Computed values

formula & space group & method & result \\
\hline
monoclinic potassium barium uranium oxide K$_{3}$Ba$_{2}$UO$_{6}$ & No. 12 & r2SCAN+U & magnetisation 0.050 T \\
hexagonal Sc-Ni-Al compound Sc$_{6}$NiAl$_{2}$ & No. 189 & DFT (r2SCAN) & magnetisation 0.19 T; spin polarisation at Fermi level 61 % \\
monoclinic Fe-Pd-Cu compound FePd$_{8}$Cu$_{2}$ & No. 12 & DFT (r2SCAN) & magnetisation 0.42 T; spin polarisation at Fermi level -55 % \\
Na3CaPu2S6 & C2/m & DFT (r2SCAN) & magnetisation 0.37 T; spin polarisation at Fermi level 100 % \\
orthorhombic scandium indium telluride Sc$_{5}$In$_{2}$Te$_{2}$ & No. 64 & DFT (r2SCAN) & magnetisation 0.16 T; spin polarisation at Fermi level 96 % \\
Eu2Be2SiO7 & P-421m & DFT (r2SCAN) & magnetisation 1.06 T \\
Li4AlTcO6 & C2 & DFT (r2SCAN) & magnetisation 0.23 T; spin polarisation at Fermi level 100 % \\
LaScP & P4/nmm & DFT (r2SCAN) & magnetisation 0.16 T; spin polarisation at Fermi level 51 % \\
monoclinic manganese scandium chloride MnScCl$_{6}$ & No. 5 & r2SCAN+U+rVV10 & magnetisation 0.24 T \\
cubic manganese iron nickel silicide MnFeNiSi & No. 216 & DFT (r2SCAN) & magnetisation 1.31 T; spin polarisation at Fermi level 100 % \\
Zr5Fe4Ir & P4/mmm & DFT (r2SCAN) & magnetisation 0.22 T; spin polarisation at Fermi level -21 % \\
orthorhombic Sc-Co-Zn compound ScCo$_{5}$Zn$_{7}$ & No. 44 & DFT (r2SCAN) & magnetisation 0.50 T; spin polarisation at Fermi level 9 % \\
tetragonal Ti-Nb-Zn compound Ti$_{6}$NbZn & No. 123 & DFT (r2SCAN) & magnetisation 0.31 T; spin polarisation at Fermi level 15 % \\
hexagonal gadolinium cobalt tin hydride GdCoSnH$_{2}$ & No. 194 & DFT (r2SCAN) & magnetisation 1.34 T; spin polarisation at Fermi level -24 % \\
inverse spinel Ni$_{2}$FeS$_{4}$ & No. 74 & DFT (r2SCAN) & magnetisation 0.15 T; spin polarisation at Fermi level -25 % \\
trigonal europium zinc niobium oxide Eu$_{3}$ZnNb$_{2}$O$_{9}$ & No. 164 & DFT (r2SCAN) & magnetisation 1.27 T \\